Calculated properties

| crystal | symmetry | system | functional | remark | result |
|---|---|---|---|---|---|
| ionizing electron–AlCl2(AsH3) collision in the gas phase that yields the AlCl2 cation, a neutral AsH3 fragment and 2 free electrons | - | - | r2SCAN-D4//ωB97X-D3(BJ) | not checked against measurements | Eth (thermochemical, 0 K) 8.40 eV |
| gas-phase reaction Ge(hmds)2 + H2O → Ge(hmds)(OH) + SiMe3(NHSiMe3) | - | hmds: bis(trimethylsilyl)amido | r2SCAN-D4//PBE0-D3(BJ) | not checked against measurements; the barrier from the reactants' complex may be much higher | single-step enthalpy barrier at 298 K from separated reactants -2.9 kJ/mol |
| monoclinic P21/c Hf0.5Zr0.5O2 doped with 18.8% Sn on the cation sites | - | fully relaxed Hf13Zr13Sn6O64 supercell, one special quasi-random structure | HSE06 | not checked against measurements | theoretical bandgap (counting any defect levels) 5.12 eV |
| GaAs | F-43m | ordered substitutional alloy with C occupying 1/8 of the As sites, neutral Ga8As7C supercell, space group F-43m, uniaxial tension along [111], all other stress components relaxed | r2SCAN | - | ε_trans along [1-10] at ε_axial = +1% -0.2 %; ε_trans along [1-10] at ε_axial = +2.5% -0.5 %; ε_trans along [1-10] at ε_axial = +5% -1.0 %; ε_trans along [1-10] at ε_axial = +7.5% -1.4 %; ε_trans along [1-10] at ε_axial = +10% -1.7 %; ε_trans along [1-10] at ε_axial = +12.5% -1.9 % |
| decomposition of adsorbed CCHCHCHCCHCHC to adsorbed CHCHCHC and adsorbed CCHCHC on Rh(111) with 3.0 preadsorbed I atoms per nm² | - | slab cell with a surface area of 1.01 nm² | rev-vdW-DF2 | - | dTS(C–C) of the breaking bond 2.06 Å; magnitude of the imaginary vibrational wavenumber at the saddle point, slab kept rigid 219 cm⁻¹; net QTAIM charge on the adsorbate in the transition state -0.90 e; E_ZPE(TS) − E_ZPE(IS) -0.08 eV |
| wz-ZnO | - | stress-free, single domain | r2SCAN+rVV10 | may be wrong, to judge by measurements | d33 12.7 pm/V; d31 -6.3 pm/V; d15 -14.5 pm/V; clamped-film piezoelectric coefficient d33,f along c 5.95 pm/V |
| reaction Ni(acac)* + H* → Ni* + Hacac* on Si-terminated NiSi2(111) | - | Hacac: acetylacetone (enol), acac: acetylacetonate | RPBE//rev-vdW-DF2 | the barrier may be far too high, as the path may not begin at the reactant's lowest pose; only an estimate, as no saddle converged | activation energy relative to the separately adsorbed reactants 1.22 eV |
| wurtzite-structure GaN with 16.7% of its cation sites occupied by Gd | - | (0001) growth plane, -2% biaxial strain, disorder represented by a single quasi-random Ga40Gd8N48 supercell | HSE06 on r2SCAN+rVV10 geometries | this method missed its lab check; 4f levels left out | theoretical bandgap (counting any defect levels) 3.13 eV |
| Ir(111) surface with a 1/4 ML (2×2) oxygen overlayer in fcc hollow sites | - | C atom (bonded to 2 H and C, and to Ir of the surface; one of 2 alike) of intact adsorbed C2H4, surface coverage 0.98 nm⁻² | RPBE ΔSCF on r2SCAN+rVV10 geometries | - | carbon 1s electron binding energy below the Fermi level after calibration against a single experimental peak 283.63 eV |
| a-HfAl2O5 | - | reaction Al-O + H2O → Al-OH + H-O of one molecule with one Al-O bond, attack at Al 4-fold coordinated by O, leaving O 3-fold coordinated by Al at 116° and 125° to the reacting bond, one 1.73 Å bond chosen for low TS and product energies | PBE0-D3(BJ) on r2SCAN+rVV10 geometries | a learned potential made the glass; the molecule falls apart with next to no barrier; the attacked bond doesn't fully break | theoretical supercell band gap at Γ in the product state 6.63 eV |
| Ru(0001) (clean surface) | - | reaction [C4H6O]H* + RuO4 → [C4H6O]ORuO2(OH)* at a full inhibitor layer of butanal (bound by butanal → C4H7O* + ½ H2; 3.8 per nm²), in-plane cell area 1.57 nm² | rev-vdW-DF2//r2SCAN+rVV10 | not checked against measurements; its electronic state is in doubt; the adsorbed precursor is ionized, so this holds only at about one per cell | activation barrier relative to the adsorbed state 0.55 eV |
| CH3CCH2 adsorbate on the Ni/Si-terminated NiSi(111) slab with a pre-existing Si adlayer of 13.0 atoms nm⁻² | - | slab cell with a surface area of 1.16 nm² | r2SCAN+rVV10//rev-vdW-DF2 | the same calculation in rev-vdW-DF2 missed its lab check on clean surfaces | energy of formation from CH4(g) and H2(g) 1.78 eV; change in adsorbate binding energy from the clean surface (positive = weakened, negative = strengthened) 0.33 eV |
| bare TiN film surface, (100) orientation | - | reaction Hf(NEtMe)4 → Hf(NEtMe)3* + NEtMe* (dissociative adsorption), in-plane supercell area 1.16 nm² | r2SCAN+rVV10 | crowded by its periodic images | q_Bader of the reacting Hf atom at the TS 2.23 e; q_Bader of the reacting N atom at the TS -1.20 e |
| wurtzite AlN | P63mc | Cl on N's site, charge +1, spin 1/2, about Cs symmetry, nucleus: Al with 4 N at 1.86 to 1.90 Å, 4.91 Å from the atom with the most spin, mean of 2 alike | DD-PBE0 on HSE06 geometries | - | ²⁷Al quadrupolar coupling constant 2.51 MHz; net unpaired spin inside the atomic Voronoi polyhedron 0.010 electrons |
| Cl-terminated Si(001)-(2×1) under +3.0% in-plane strain | - | reaction GeH4(g) + Cl* → H* + GeH3Cl(g) (exchange with a surface group; the two bonds swap partners) at a surface Si atom, in-plane supercell area 2.51 nm² | r2SCAN+rVV10 | not checked against measurements | Ea from the adsorbed state 1.52 eV; TS energy vs. separated reactants 1.41 eV; reverse barrier from the adsorbed products 1.31 eV; overall activation energy, largest rise from any state to a later one, with desorption included 1.52 eV |
| 2×1-reconstructed (100) face of germanium with each row consisting of identically oriented OH–Ge–Ge–H dimers | - | band of the O-H stretch of OH bonded to Ge (the higher in wavenumber of 2 such; one mode per cell) at the reacting site after the step O-H* + HfCl4 → O-HfCl3* + HCl, 1.3 nm² per periodic cell | r2SCAN+rVV10 | not checked against measurements; this method's intensities are noisy on Si and Ge, and weak ones by twofold or more; the product may have lower forms | IR intensity per cell from the dynamic dipole normal to the surface 19 km/mol |